PbTeF6 in #14 by r2SCAN shifted to the HSE06 gap -> n at 589 nm along the indicatrix axis 32° from the crystallographic c axis 1.71, n_b(589 nm) 1.76, index of refraction at 589 nm along a principal axis tilted 44° from a 1.78
AgFe2Br8 in #12 by r2SCAN+U+rVV10 shifted to the HSE06 gap -> index of refraction at 589 nm along a principal axis tilted 25° from a 1.68, n at 589 nm along the indicatrix axis 18° from the crystallographic c axis 1.92, n_b(589 nm) 2.04